Computed values

Crystal  Symmetry  Method  Mean atomic volume [Å³/atom]
WSe3  Pm-3m  GFN1-xTB (tight binding)  29
A15 V3Co  -  PET-OMat-S (machine-learned potential)  13